HSE06 on r²SCAN geometries predicts that the 24 In atoms in amorphous 2:3:1 indium-gallium-zinc oxide (quenched structure 4, no defects) (remark: such values missed their lab check, which had only other elements; a learned potential made the glass) has a mean absolute ¹¹⁵In NQCC (C_Q) over all In nuclei of 231 MHz, a mean absolute ¹¹⁵In quadrupolar coupling constant C_Q over the 17 sites coordinated by 5 O atoms of 235 MHz and a mean absolute ¹¹⁵In quadrupolar coupling constant C_Q over the 6 sites coordinated by 6 O atoms of 204 MHz.

HSE06 on r²SCAN geometries predicts that the 24 In atoms in amorphous 2:1:3 indium-gallium-zinc oxide (quenched structure 3, no defects) (remark: such values missed their lab check, which had only other elements; a learned potential made the glass) has a mean absolute ¹¹⁵In NQCC (C_Q) over all In nuclei of 191 MHz, a mean absolute ¹¹⁵In quadrupolar coupling constant C_Q over the 8 sites coordinated by 5 O atoms of 169 MHz and a mean absolute ¹¹⁵In quadrupolar coupling constant C_Q over the 14 sites coordinated by 6 O atoms of 205 MHz.

r2SCAN predicts that the 24 In atoms in a-InGaZnO<sub>4</sub> (cooling rate 3 K/ps) (quenched structure 6, no defects) (remark: such values missed their lab check, which had only other elements; a learned potential made the glass) has a mean absolute ¹¹⁵In NQCC (C_Q) over all In nuclei of 193 MHz, a mean absolute ¹¹⁵In quadrupolar coupling constant C_Q over the 13 sites coordinated by 5 O atoms of 207 MHz and a mean absolute ¹¹⁵In quadrupolar coupling constant C_Q over the 10 sites coordinated by 6 O atoms of 175 MHz.

r2SCAN predicts that the 48 In atoms in amorphous 4:1:1 indium-gallium-zinc oxide (quenched structure 7, no defects) (remark: such values missed their lab check, which had only other elements; a learned potential made the glass) has a mean absolute ¹¹⁵In NQCC (C_Q) over all In nuclei of 184 MHz, a mean absolute ¹¹⁵In quadrupolar coupling constant C_Q over the 6 sites coordinated by 4 O atoms of 206 MHz, a mean absolute ¹¹⁵In quadrupolar coupling constant C_Q over the 15 sites coordinated by 5 O atoms of 186 MHz and a mean absolute ¹¹⁵In quadrupolar coupling constant C_Q over the 26 sites coordinated by 6 O atoms of 177 MHz.